DFT results

compound  symmetry  method  remark  energy of mixing from Zr2TiN2 and Hf2TiN2 in the C2/m structure [meV/atom]
ordered Hf0.5Zr1.5TiN2  Cm  r2SCAN-L  doubtful: it includes the strain energy of another functional's geometry  -1.123